crystal, space group, system, functional, remark, result, experiment
trigonal BaSrZn2Sn2 (10-12), P-3m1, "top layer Sn, then Zn", r2SCAN meta-GGA, -, surface energy σ 0.7 J/m^2, -
tetragonal Zr5Si2Te (101), I4/mcm, "top layer Si, then Zr and, on the other side, top layer Zr, then Zr and Zr", r2SCAN meta-GGA, -, averaged surface energy E_surf 1.94 J/m^2; isotropic part of the mean tensile surface stress 1.5 N/m, -
wurtzite beryllia, P63mc, O vacancy paired with Be-site B, HSE06 hybrid DFT, B_Be–v_O(-3) can rearrange into a lower defect; B_Be–v_O can rearrange into a lower defect, (3-/-) charge transition level above the VBM 7.96 eV; (3-/-) charge transition level below the CBM 1.61 eV, -
titanite-type CaSi2O5 (100), -, "top layer O, then O and CaSi2O, from the bulk band edges", r2SCAN meta-GGA, -, EA 1.1 eV, -
tetragonal Mg2Cd3Se5, I-4m2, Mg-site Co, r2SCAN+rVV10 with HSE06 band edges, -, unpaired-spin count for q = +1 4; unpaired-spin count for q = 0 3, -
hexagonal C40 titanium disilicide (10-11), -, "top layer half a layer of Si, then Si", r2SCAN meta-GGA, -, workfunction 4.6 eV, TiSi2 (Fddd): work function = 4 eV
δ-tungsten carbide, -, "neutral W vacancy, in the tungsten-rich limit", r2SCAN meta-GGA, -, formation energy before relaxation 7.39 eV; change in total magnetization 0.0 Bohr magnetons, -
Au0.254Rh0.746, Fm-3m, randomly substituted solid solution, r2SCAN meta-GGA, -, formation energy per atom 0.1 eV per atom, -
triclinic BaV8O21, P-1, "vanadium-site Ni, crystallographic site 2i, (x, y, z) = (0.46, 0.18, 0.08)", r2SCAN with HSE06 band edges, further charges may be stable, (2-/-) charge transition level above the VBM 1.72 eV; (2-/-) charge transition level below the CBM 0.69 eV, -
triclinic calcium magnesium pyrophosphate, P-1, Ca-site Li, r2SCAN with HSE06 band edges, further charges may be stable, emission FWHM at 300 K for electron capture in charge state 0 0.86 eV, -
Mg0.625Cu0.375WO4, P2/c, randomly substituted solid solution, r2SCAN meta-GGA, -, average nearest-neighbor distance d(Mg–O) 2.10 Å; average nearest-neighbor distance d(Cu–O) 2.09 Å, -
ZnGaAsS, R3m, As vacancy, r2SCAN with HSE06 band edges, further charges may be stable, (3-/2-) charge transition level above the VBM 1.83 eV; (3-/2-) charge transition level below the CBM 0.09 eV, -
hexagonal lanthana, P-3m1, La-site Sr paired with La-site Al, HSE06 hybrid DFT, the host may rearrange around Al_La–Sr_La(+1); shallow levels aren't counted, maximum stable charge 1 e, -
rhombohedral ZnP2N4 (11-20), R-3, "top layer ZnP2, then 6 N", r2SCAN meta-GGA, -, surface energy σ 1.9 J/m^2, -
monoclinic Sr6Sc2Al4O15, C2, "Sr vacancy, crystallographic site 4c, frac. coords. [0.16, 0.55, 0.97]", HSE06 hybrid DFT, -, (0/2+) charge transition level above the VBM 0.63 eV; (0/2+) charge transition level below the CBM 5.15 eV; (2-/0) charge transition level above the VBM 1.20 eV; (2-/0) charge transition level below the CBM 4.57 eV, -
orthorhombic DyAgSe2 (011), P212121, "top layer Ag, then Se", r2SCAN meta-GGA, 4f levels left out, bulk CBM minus lowest unoccupied surface-state energy 0.17 eV; mean in-plane tensile surface stress -0.3 N/m, -
triclinic Nb2Se9 (1-10), P-1, "top layer Se, then Se and Se", r2SCAN+rVV10, -, mean in-plane tensile surface stress 0.1 N/m, -
L21 ScPd2Ga, -, "neutral Ga vacancy, in the gallium-rich limit", r2SCAN meta-GGA, ends as Pd on Ga's site beside a vacancy of Pd, E_form 1.2 eV, -
rhombohedral Ba2NdSbO6, R-3, Ba-site La, HSE06 hybrid DFT, 4f levels left out, (-/+) charge transition level above the VBM 4.37 eV; (-/+) charge transition level below the CBM 1.35 eV, -
hexagonal LaNi5Sn, P63/mmc, "paired Ni-on-Sn and Sn-on-Ni antisites, charge: 0", r2SCAN meta-GGA, -, antisite pair formation energy (nearby sites) 1.22 eV, -
GdAl0.125Ga0.875O3, Pnma, randomly substituted solid solution, r2SCAN meta-GGA, -, volume per atom 11 Å³ per atom, -
trigonal Sc2AlF9 (10-10), P-3m1, "top layer half a layer of F, then AlF and, on the other side, top layer half a layer of F, then F", r2SCAN meta-GGA, -, averaged surface energy E_surf 0.87 J/m^2; occupied surface-state energy relative to the VBM 0.82 eV; isotropic part of the mean tensile surface stress 0.0 N/m, -
zinc-blende SiGe, -, "Si-site Sb paired with Si-site As, ordered alloy", HSE06 hybrid DFT, -, E_bind (energy cost of separating the pair) for As_Si^{•} + Sb_Si^{•} → (As_Si–Sb_Si)^{••} -0.29 eV; E_bind (energy cost of separating the pair) for As_Si^{•} + Sb_Si^{•} + e⁻ → (As_Si–Sb_Si)^{•} -0.11 eV, -
hexagonal Zr2InN, P63/mmc, dilute N-site O, r2SCAN meta-GGA, -, solution energy E_sol at solute saturation 0.76 eV; solute relaxation volume -0.7 Å³ per solute atom, -
orthorhombic TaNb5 (110), Cmmm, "top layer half a layer of Nb, then Nb, Nb and Ta", r2SCAN meta-GGA, -, surface energy σ 2.5 J/m^2, -
θ-Al2O3, C2/m, Mg on Al's site, PBE0, -, (0/+) charge transition level above the VBM 0.56 eV; acceptor ionization energy (-/0) 0.95 eV, "Al2O3 (phase not stated): defect level above the valence band = 0.7 eV (for Mg, acceptor, Al site, hole emission energy, thermal annealing kinetics)"
hexagonal Mn2GeC (0001), P63/mmc, "top layer Ge, then Mn", r2SCAN meta-GGA, -, workfunction 5.2 eV, -
Sr2YNbO6, P21/c, "(010) surface, ending in O over O and SrO, from the bulk band edges", HSE06 hybrid DFT, -, EA 2.2 eV, -
tetragonal BiOCl, P4/nmm, O on Cl's site, r2SCAN+rVV10 with HSE06 band edges, -, "zero-phonon energy for electron capture at a centre of charge 0 2.52 eV; Franck–Condon shift for electron capture at charge 0 1.43 eV; ⟨ħω⟩ (e⁻ capture, initial q = 0) 30 meV; lower bound to the Huang-Rhys S factor for electron capture at a centre in charge state 0 46.9; classical electron capture barrier ΔE_b (initial charge 0) 0.21 eV; luminescence band maximum for radiative capture of an electron by the defect with charge 0 1.09 eV", -
monoclinic hafnia, -, O-site S paired with Hf-site Ca, PBE0, -, (0/2+) charge transition level above the VBM 2.33 eV; (2-/0) charge transition level above the VBM 3.10 eV, -
orthorhombic SrFe3(PO4)3 (010), Imma, "top layer half a layer of O, then half a layer of SrPO2, half a layer of O and FeO2", r2SCAN+U, -, surface energy σ 0.7 J/m^2, -
monoclinic Cu8O7 (100), Cm, "top layer O, then O and Cu", r2SCAN meta-GGA, -, workfunction 5.4 eV, -